CsCr2F6 (I41/amd) was studied in r2SCAN+U, where its density equals 4.04 g/cm³, its energy above competing phases equals 10 meV/atom and its states at Fermi level equals 0.15 per eV per atom.
Within PBE, Ag2Te2S5 (P1) (no spin) is found to have a density of 4.03 g/cm³ and a cohesive energy of 2.76 eV/atom.
Within r2SCAN, LiCON (Pca21, orthorhombic) is found to have a density of 2.97 g/cm³, an energy above competing phases of 208 meV/atom and a cohesive energy of 5.17 eV/atom.
Within r2SCAN+U, Ra3BaCo4O12 (P-6m2, hexagonal) is found to have a density of 7.46 g/cm³ and an energy above competing phases of 2 meV/atom.
Within r2SCAN, Sn(SeO3)2 (P21/c) is found to have a density of 4.57 g/cm³, an energy above competing phases of -43 meV/atom and a cohesive energy of 3.95 eV/atom. In experiments on Sn(SeO3)2 (P21/c), the density is 4.68 g/cm³ (β, monoclinic, single crystal, calculated from X-ray cell).
calcium metaborate (Ama2, orthorhombic) was studied in r2SCAN, where its density equals 3.32 g/cm³ and its cohesive energy equals 6.58 eV/atom. Experiment gives CaB2O4 (II, Pccn) a density of 2.885 g/cm³ (high-pressure form made at 12-15 kbar).
Within r2SCAN, Na4MnO2Te2 (P42/mmc) is found to have a density of 2.96 g/cm³, an energy above competing phases of 366 meV/atom and a cohesive energy of 3.10 eV/atom.
KNiO2 (P3121) was studied in r2SCAN+U, where its density equals 3.56 g/cm³.
Within r2SCAN+rVV10, aluminum iodate (P63, hexagonal) is found to have a density of 5.13 g/cm³, an energy above competing phases of -49 meV/atom and a cohesive energy of 3.53 eV/atom.
barium tungstate (I41/amd, tetragonal) was studied in r2SCAN, where its density equals 5.53 g/cm³ and its cohesive energy equals 6.39 eV/atom. As measured, BaWO4 (tetragonal, I41/a) has a density of 6.4 g/cm³.
Within r2SCAN, NaInSn3 (P2/m, monoclinic) is found to have a density of 5.16 g/cm³, an energy above competing phases of 49 meV/atom, a cohesive energy of 2.77 eV/atom and a states at Fermi level of 0.06 per eV per atom.
Mg2MnWO6 (R3, rhombohedral) was studied in r2SCAN+U, where its density equals 5.86 g/cm³ and its energy above competing phases equals 17 meV/atom.